At the r2SCAN meta-GGA level, Eu2Si5N8 (Pmn2_1) shows a per-atom electron population of the occupied Eu(5d) states of 0.9, a centroid of the occupied Eu 5d PDOS (E_VBM = 0) of -4.66 eV, a per-atom electron population of the occupied Eu(4f) states of 6.9, a centroid of the occupied Eu 4f PDOS (E_VBM = 0) of -0.21 eV, a per-atom electron population of the occupied Si(3p) states of 1.1 and a centroid of the occupied Si 3p PDOS (E_VBM = 0) of -7.62 eV. According to r2SCAN meta-GGA, InAu5Sc6 (Immm) has a per-atom electron population of the occupied In(5p) states of 2.9 and a centroid of the occupied In 5p PDOS (E_F = 0) of -2.62 eV. At the r2SCAN meta-GGA level, SnTl2F4 (P2_1/m) shows a per-atom electron population of the occupied Sn(5p) states of 1.0, a centroid of the occupied Sn 5p PDOS (E_VBM = 0) of -3.60 eV, a per-atom electron population of the occupied F(2p) states of 5.6 and a centroid of the occupied F 2p PDOS (E_VBM = 0) of -3.98 eV. According to r2SCAN meta-GGA, CuErPbSe3 (Pnma) has a per-atom electron population of the occupied Pb(6s) states of 2.0, a centroid of the occupied Pb 6s PDOS (E_VBM = 0) of -7.83 eV, a per-atom electron population of the occupied Pb(6p) states of 1.5, a per-atom electron population of the occupied Er(5d) states of 1.9, a per-atom electron population of the occupied Cu(3d) states of 9.7 and a centroid of the occupied Cu 3d PDOS (E_VBM = 0) of -1.93 eV. According to r2SCAN meta-GGA, LaPO4 (Pnma) has a per-atom electron population of the occupied O(2p) states of 4.9 and a centroid of the occupied O 2p PDOS (E_VBM = 0) of -2.56 eV. According to r²SCAN+U+rVV10, FeH2Cl2 (Cccm) has a per-atom electron population of the occupied Fe(3d) states of 6.2, a centroid of the occupied Fe 3d PDOS (E_VBM = 0) of -3.73 eV, a per-atom electron population of the occupied H(1s) states of 1.0, a centroid of the occupied H 1s PDOS (E_VBM = 0) of -4.42 eV, a per-atom electron population of the occupied Cl(3p) states of 5.6 and a centroid of the occupied Cl 3p PDOS (E_VBM = 0) of -2.86 eV. At the r²SCAN+rVV10 level, PdLaBr (P-3m1) shows a per-atom electron population of the occupied Br(4p) states of 5.3 and a centroid of the occupied Br 4p PDOS (E_VBM = 0) of -4.20 eV. According to r2SCAN meta-GGA, CdCu2GeSe4 (Pc) has a per-atom electron population of the occupied Cu(3d) states of 9.8, a centroid of the occupied Cu 3d PDOS (E_VBM = 0) of -1.93 eV, a per-atom electron population of the occupied Cd(4d) states of 10, a centroid of the occupied Cd 4d PDOS (E_VBM = 0) of -9.01 eV, a per-atom electron population of the occupied Ge(4s) states of 1.4 and a centroid of the occupied Ge 4s PDOS (E_VBM = 0) of -10.14 eV. At the r²SCAN+rVV10 level, Ga2AgRbCl8 (P-3) shows a per-atom electron population of the occupied Ga(4p) states of 1.5, a per-atom electron population of the occupied Cl(3p) states of 5.4 and a centroid of the occupied Cl 3p PDOS (E_VBM = 0) of -2.42 eV. According to r²SCAN+rVV10, antiperovskite Nd3SnN (Pm-3m) has a per-atom electron population of the occupied N(2p) states of 4.0 and a centroid of the occupied N 2p PDOS (E_F = 0) of -3.48 eV. According to r2SCAN meta-GGA, Ba2CaAl2Ge2 (Immm) has a per-atom electron population of the occupied Ba(5p) states of 6.0, a centroid of the occupied Ba 5p PDOS (E_F = 0) of -14.26 eV, a per-atom electron population of the occupied Al(3p) states of 2.5, a centroid of the occupied Al 3p PDOS (E_F = 0) of -2.89 eV, a per-atom electron population of the occupied Ge(4s) states of 1.5 and a centroid of the occupied Ge 4s PDOS (E_F = 0) of -8.42 eV. According to r2SCAN meta-GGA, ZrAuGaSn (Pmmm) has a per-atom electron population of the occupied Ga(4p) states of 2.2, a centroid of the occupied Ga 4p PDOS (E_F = 0) of -3.71 eV, a per-atom electron population of the occupied Sn(5s) states of 1.3, a centroid of the occupied Sn 5s PDOS (E_F = 0) of -8.03 eV, a per-atom electron population of the occupied Sn(5p) states of 2.7 and a centroid of the occupied Sn 5p PDOS (E_F = 0) of -4.00 eV. According to r2SCAN meta-GGA, Ga2CuTi (P4/mmm) has a per-atom electron population of the occupied Ga(4p) states of 2.4 and a centroid of the occupied Ga 4p PDOS (E_F = 0) of -3.72 eV. At the r²SCAN+rVV10 level, C12H8O10P2W2 (P-1) shows a per-atom electron population of the occupied P(3p) states of 3.1, a centroid of the occupied P 3p PDOS (E_VBM = 0) of -4.02 eV, a per-atom electron population of the occupied O(2p) states of 4.4 and a centroid of the occupied O 2p PDOS (E_VBM = 0) of -6.29 eV. According to r2SCAN meta-GGA, LuAu2In (Fm-3m) has a per-atom electron population of the occupied In(5s) states of 1.2, a centroid of the occupied In 5s PDOS (E_F = 0) of -6.14 eV, a per-atom electron population of the occupied In(5p) states of 2.5 and a centroid of the occupied In 5p PDOS (E_F = 0) of -3.40 eV. According to r2SCAN meta-GGA, ScAgFr2F6 (Fm-3m) has a per-atom electron population of the occupied Ag(4d) states of 10, a centroid of the occupied Ag 4d PDOS (E_VBM = 0) of -0.59 eV, a per-atom electron population of the occupied Sc(3d) states of 1.0, a centroid of the occupied Sc 3d PDOS (E_VBM = 0) of -3.74 eV, a per-atom electron population of the occupied F(2p) states of 5.7 and a centroid of the occupied F 2p PDOS (E_VBM = 0) of -2.98 eV.